1. amorphous form of InGaZnO<sub>4</sub>, In atom (neighbours O at 2.06, 2.09, 2.13, 2.18 and 2.27 Å; nearest metal Ga at 2.95 Å; 5.28 Å from the defect) at an O vacancy holding one H (charge 0; as H on metal; the missing O was bonded to 2 In and 1 Zn; nearest metals In at 1.9 Å, In at 2.2 Å, Zn at 2.4 Å, Ga at 3.4 Å and Ga at 3.6 Å): HSE06 on r²SCAN geometries (remark: not checked against measurements; a learned potential made the glass; it may ionize in a larger cell; this method's Ga and In couplings were 30 to 70% too small in two measured radicals; the isotropic part lacks core polarization; this form is never the stable one in HSE06) ¹¹⁵In isotropic hyperfine coupling constant 80.0 MHz, smallest-magnitude principal value of the ¹¹⁵In hyperfine tensor 78.0 MHz, principal ¹¹⁵In hyperfine coupling constant of intermediate magnitude 79.0 MHz, principal ¹¹⁵In hyperfine coupling constant of greatest magnitude 83.0 MHz
2. a-InZnO (In:Zn = 1:3), In atom (neighbours O at 2.11, 2.14, 2.16, 2.17 and 2.30 Å; nearest metal Zn at 3.02 Å; 2.6 Å from the defect) at an O vacancy (charge +1; the missing O was bonded to 1 In and 3 Zn; nearest metals Zn at 1.9 Å, Zn at 2.0 Å, Zn at 2.4 Å, In at 2.6 Å and Zn at 3.1 Å): LAK on r²SCAN geometries (remark: not checked against measurements; a learned potential made the glass; it may ionize in a larger cell; the isotropic part lacks core polarization; this form is never the stable one in HSE06) ¹¹⁵In isotropic hyperfine coupling constant 87.0 MHz, smallest-magnitude principal value of the ¹¹⁵In hyperfine tensor 84.0 MHz, principal ¹¹⁵In hyperfine coupling constant of intermediate magnitude 84.0 MHz, principal ¹¹⁵In hyperfine coupling constant of greatest magnitude 94.0 MHz
3. amorphous In-Ga-Zn oxide (In:Ga:Zn = 5:1:6), In atom (neighbours O at 2.07, 2.09, 2.11, 2.17 and 2.17 Å; nearest metal Zn at 3.08 Å; 2.55 Å from the defect) at interstitial H (charge 0; as H on metal; nearest metals Zn at 1.7 Å, Zn at 2.0 Å, Zn at 2.5 Å, In at 2.6 Å and Zn at 3.0 Å): HSE06 on r²SCAN geometries (remark: a learned potential made the glass; the structure isn't a minimum in HSE06; this method's Ga and In couplings were 30 to 70% too small in two measured radicals; the isotropic part lacks core polarization; this form is never the stable one in HSE06) ¹¹⁵In isotropic hyperfine coupling constant -60.9 MHz, smallest-magnitude principal value of the ¹¹⁵In hyperfine tensor -59.6 MHz, principal ¹¹⁵In hyperfine coupling constant of intermediate magnitude -59.8 MHz, principal ¹¹⁵In hyperfine coupling constant of greatest magnitude -63.4 MHz
4. a-InZnO (In:Zn = 1:1), In atom (neighbours O at 2.11, 2.12, 2.17, 2.19 and 2.30 Å; nearest metal In at 3.17 Å; 7.27 Å from the defect) at an O vacancy holding one H (charge 0; as H on metal; the missing O was bonded to 2 In and 2 Zn; nearest metals In at 2.0 Å, Zn at 2.1 Å, In at 2.2 Å, Zn at 2.3 Å and Zn at 3.0 Å): LAK on r²SCAN geometries (remark: not checked against measurements; a learned potential made the glass; it may ionize in a larger cell; the isotropic part lacks core polarization; this form is never the stable one in HSE06) ¹¹⁵In isotropic hyperfine coupling constant 101 MHz, smallest-magnitude principal value of the ¹¹⁵In hyperfine tensor 98.0 MHz, principal ¹¹⁵In hyperfine coupling constant of intermediate magnitude 98.0 MHz, principal ¹¹⁵In hyperfine coupling constant of greatest magnitude 107 MHz
5. amorphous In-Zn oxide (In:Zn = 1:5), In atom (neighbours O at 2.08, 2.17, 2.18, 2.23, 2.26 and 2.31 Å; nearest metal Zn at 2.85 Å; 4.32 Å from the defect) at an O vacancy (charge +1; the missing O was bonded to 2 In and 2 Zn; nearest metals Zn at 2.0 Å, In at 2.3 Å, Zn at 2.5 Å, In at 2.9 Å and Zn at 3.3 Å): HSE06 on r²SCAN geometries (remark: not checked against measurements; a learned potential made the glass; it may ionize in a larger cell; this method's Ga and In couplings were 30 to 70% too small in two measured radicals; the isotropic part lacks core polarization; this form is never the stable one in HSE06) ¹¹⁵In isotropic hyperfine coupling constant 197 MHz, smallest-magnitude principal value of the ¹¹⁵In hyperfine tensor 196 MHz, principal ¹¹⁵In hyperfine coupling constant of intermediate magnitude 196 MHz, principal ¹¹⁵In hyperfine coupling constant of greatest magnitude 201 MHz
6. amorphous In-Ga-Zn oxide (In:Ga:Zn = 2:1:1), In atom (neighbours O at 2.14, 2.15, 2.17, 2.17 and 2.41 Å; nearest metal Ga at 3.15 Å; 2.27 Å from the defect) at an O vacancy (charge +1; the missing O was bonded to 3 In and 1 Zn; nearest metals In at 2.1 Å, Zn at 2.2 Å, In at 2.3 Å, In at 2.5 Å and Ga at 3.3 Å): HSE06 on r²SCAN geometries (remark: not checked against measurements; a learned potential made the glass; it may ionize in a larger cell; this method's Ga and In couplings were 30 to 70% too small in two measured radicals; the isotropic part lacks core polarization; this form is never the stable one in HSE06) ¹¹⁵In isotropic hyperfine coupling constant 1395 MHz, smallest-magnitude principal value of the ¹¹⁵In hyperfine tensor 1368 MHz, principal ¹¹⁵In hyperfine coupling constant of intermediate magnitude 1370 MHz, principal ¹¹⁵In hyperfine coupling constant of greatest magnitude 1447 MHz
7. amorphous InGaZnO_x (In/Ga/Zn molar ratio 1/3/6), In atom (neighbours O at 2.12, 2.13, 2.18, 2.24, 2.25 and 2.33 Å; nearest metal Zn at 2.94 Å; 4.27 Å from the defect) at an O vacancy (charge +1; the missing O was bonded to 1 Ga and 3 Zn; nearest metals Ga at 1.7 Å, Zn at 2.1 Å, Zn at 2.4 Å, Zn at 2.7 Å and Zn at 3.3 Å): DFT (r2SCAN) (remark: not checked against measurements; a learned potential made the glass; this method's Ga and In couplings were 30 to 70% too small in two measured radicals; the isotropic part lacks core polarization; this form is never the stable one in HSE06) ¹¹⁵In isotropic hyperfine coupling constant 119 MHz, smallest-magnitude principal value of the ¹¹⁵In hyperfine tensor 116 MHz, principal ¹¹⁵In hyperfine coupling constant of intermediate magnitude 117 MHz, principal ¹¹⁵In hyperfine coupling constant of greatest magnitude 124 MHz
8. amorphous InGaZnO_x (In/Ga/Zn molar ratio 4/2/3), In atom (neighbours O at 2.09, 2.12, 2.21, 2.23 and 2.26 Å; H at 2.04 Å; nearest metal Ga at 3.01 Å; 2.04 Å from the defect) at interstitial H (charge 0; as H on metal; nearest metals Zn at 1.8 Å, In at 2.0 Å, Zn at 3.1 Å, In at 3.1 Å and Zn at 3.1 Å): HSE06 on r²SCAN geometries (remark: a learned potential made the glass; the structure isn't a minimum in HSE06; this method's Ga and In couplings were 30 to 70% too small in two measured radicals; the isotropic part lacks core polarization; this form is never the stable one in HSE06) ¹¹⁵In isotropic hyperfine coupling constant -84.0 MHz, smallest-magnitude principal value of the ¹¹⁵In hyperfine tensor -25.0 MHz, principal ¹¹⁵In hyperfine coupling constant of intermediate magnitude -111 MHz, principal ¹¹⁵In hyperfine coupling constant of greatest magnitude -115 MHz
9. amorphous In-Ga-Zn oxide (In:Ga:Zn = 2:1:2), In atom (neighbours O at 2.14, 2.15, 2.27 and 2.30 Å; nearest metal Zn at 3.29 Å; 2.18 Å from the defect) with the most spin in its sphere at an O vacancy (charge +1; the missing O was bonded to 1 In and 3 Zn; nearest metals In at 2.2 Å, Zn at 2.2 Å, Zn at 2.3 Å, Zn at 2.5 Å and Zn at 3.7 Å): HSE06 on r²SCAN geometries (remark: not checked against measurements; a learned potential made the glass; it may ionize in a larger cell; this method's Ga and In couplings were 30 to 70% too small in two measured radicals; the isotropic part lacks core polarization; this form is never the stable one in HSE06) ¹¹⁵In isotropic hyperfine coupling constant 5157 MHz, smallest-magnitude principal value of the ¹¹⁵In hyperfine tensor 5081 MHz, principal ¹¹⁵In hyperfine coupling constant of intermediate magnitude 5087 MHz, principal ¹¹⁵In hyperfine coupling constant of greatest magnitude 5303 MHz
10. amorphous InGaZnO_x (In/Ga/Zn molar ratio 5/1/3), In atom (neighbours O at 2.11, 2.18, 2.19, 2.19, 2.28 and 2.52 Å; nearest metal Zn at 3.03 Å; 4.16 Å from the defect) at interstitial H (charge 0; as H on metal; nearest metals Zn at 1.7 Å, In at 2.2 Å, Zn at 2.6 Å, Ga at 3.0 Å and Ga at 3.2 Å): DFT (r2SCAN) (remark: a learned potential made the glass; the structure isn't a minimum in HSE06; this method's Ga and In couplings were 30 to 70% too small in two measured radicals; the isotropic part lacks core polarization; this form is never the stable one in HSE06) ¹¹⁵In isotropic hyperfine coupling constant -30.7 MHz, smallest-magnitude principal value of the ¹¹⁵In hyperfine tensor -27.2 MHz, principal ¹¹⁵In hyperfine coupling constant of intermediate magnitude -32.2 MHz, principal ¹¹⁵In hyperfine coupling constant of greatest magnitude -32.6 MHz
11. a-InZnO (In:Zn = 5:1), In atom (neighbours O at 2.10, 2.13, 2.13, 2.18 and 2.19 Å; H at 2.12 Å; nearest metal Zn at 3.07 Å; 2.12 Å from the defect) at interstitial H (charge 0; as H on metal; nearest metals In at 2.0 Å, In at 2.1 Å, Zn at 3.1 Å, In at 3.2 Å and In at 3.5 Å): HSE06 on r²SCAN geometries (remark: a learned potential made the glass; the structure isn't a minimum in HSE06; this method's Ga and In couplings were 30 to 70% too small in two measured radicals; the isotropic part lacks core polarization; this form is never the stable one in HSE06) ¹¹⁵In isotropic hyperfine coupling constant -290 MHz, smallest-magnitude principal value of the ¹¹⁵In hyperfine tensor -258 MHz, principal ¹¹⁵In hyperfine coupling constant of intermediate magnitude -303 MHz, principal ¹¹⁵In hyperfine coupling constant of greatest magnitude -310 MHz
12. amorphous InGaZnO_x (In/Ga/Zn molar ratio 1/2/1), In atom (neighbours O at 2.06, 2.14, 2.15, 2.18, 2.27 and 2.43 Å; nearest metal Zn at 3.11 Å; 4.31 Å from the defect) at an O vacancy (charge +1; the missing O was bonded to 3 Ga; nearest metals Ga at 1.7 Å, Ga at 2.7 Å, Ga at 3.2 Å, Zn at 3.3 Å and Zn at 3.4 Å): LAK on r²SCAN geometries (remark: not checked against measurements; a learned potential made the glass; the isotropic part lacks core polarization; this form is never the stable one in HSE06) ¹¹⁵In isotropic hyperfine coupling constant 60.4 MHz, smallest-magnitude principal value of the ¹¹⁵In hyperfine tensor 59.6 MHz, principal ¹¹⁵In hyperfine coupling constant of intermediate magnitude 60.3 MHz, principal ¹¹⁵In hyperfine coupling constant of greatest magnitude 61.2 MHz
13. amorphous InGaZnO_x (In/Ga/Zn molar ratio 2/3/1), In atom (neighbours O at 2.07, 2.13, 2.13, 2.19 and 2.48 Å; nearest metal Ga at 3.09 Å; 4.04 Å from the defect) at an O vacancy holding two H (charge +1; as H2; the missing O was bonded to 1 In, 2 Ga and 1 Zn; nearest metals Ga at 2.1 Å, Ga at 2.3 Å, In at 2.4 Å, Zn at 2.8 Å and Ga at 3.4 Å): LAK on r²SCAN geometries (remark: not checked against measurements; a learned potential made the glass; the isotropic part lacks core polarization; this form is never the stable one in HSE06) ¹¹⁵In isotropic hyperfine coupling constant 73.0 MHz, smallest-magnitude principal value of the ¹¹⁵In hyperfine tensor 72.0 MHz, principal ¹¹⁵In hyperfine coupling constant of intermediate magnitude 73.0 MHz, principal ¹¹⁵In hyperfine coupling constant of greatest magnitude 73.0 MHz
14. amorphous InGaZnO_x (In/Ga/Zn molar ratio 1/1/2), In atom (neighbours O at 2.11, 2.11, 2.19, 2.23 and 2.32 Å; nearest metal Zn at 2.95 Å; 2.37 Å from the defect) at an O vacancy (charge +1; the missing O was bonded to 3 In and 1 Zn; nearest metals In at 2.0 Å, Zn at 2.0 Å, In at 2.4 Å, In at 2.8 Å and Zn at 3.7 Å): HSE06 on r²SCAN geometries (remark: not checked against measurements; a learned potential made the glass; this method's Ga and In couplings were 30 to 70% too small in two measured radicals; the isotropic part lacks core polarization; this form is never the stable one in HSE06) ¹¹⁵In isotropic hyperfine coupling constant 325 MHz, smallest-magnitude principal value of the ¹¹⁵In hyperfine tensor 311 MHz, principal ¹¹⁵In hyperfine coupling constant of intermediate magnitude 312 MHz, principal ¹¹⁵In hyperfine coupling constant of greatest magnitude 351 MHz
15. amorphous InGaZnO_x (In/Ga/Zn molar ratio 2/1/3), In atom (neighbours O at 2.08, 2.09, 2.15, 2.20 and 2.32 Å; nearest metal Zn at 2.99 Å; 4.6 Å from the defect) at an O vacancy (charge +1; the missing O was bonded to 2 In and 2 Zn; nearest metals In at 1.8 Å, Zn at 1.8 Å, Zn at 2.4 Å, In at 2.4 Å and Zn at 3.7 Å): DFT (r2SCAN) (remark: not checked against measurements; a learned potential made the glass; it may ionize in a larger cell; this method's Ga and In couplings were 30 to 70% too small in two measured radicals; the isotropic part lacks core polarization; this form is never the stable one in HSE06) ¹¹⁵In isotropic hyperfine coupling constant 152 MHz, smallest-magnitude principal value of the ¹¹⁵In hyperfine tensor 150 MHz, principal ¹¹⁵In hyperfine coupling constant of intermediate magnitude 150 MHz, principal ¹¹⁵In hyperfine coupling constant of greatest magnitude 157 MHz
16. a-InZnO (In:Zn = 1:2), In atom (neighbours O at 2.03, 2.08 and 2.13 Å; nearest metal Zn at 2.66 Å; 3.22 Å from the defect) with the most spin in its sphere at an O vacancy holding one H (charge 0; as H on metal; the missing O was bonded to 3 Zn; nearest metals Zn at 1.6 Å, Zn at 1.7 Å, Zn at 2.8 Å, Zn at 3.1 Å and In at 3.2 Å): DFT (r2SCAN) (remark: not checked against measurements; a learned potential made the glass; this method's Ga and In couplings were 30 to 70% too small in two measured radicals; the isotropic part lacks core polarization; this form is never the stable one in HSE06) ¹¹⁵In isotropic hyperfine coupling constant 1756 MHz, smallest-magnitude principal value of the ¹¹⁵In hyperfine tensor 1662 MHz, principal ¹¹⁵In hyperfine coupling constant of intermediate magnitude 1666 MHz, principal ¹¹⁵In hyperfine coupling constant of greatest magnitude 1940 MHz